First-principles data

chalcopyrite zinc silicon nitride
functional: TASK
calculated E_gap: 4.4 eV

CuK4CsO2S [P4/mmm, #123]
functional: HSE06
calculated E_gap: 2.7 eV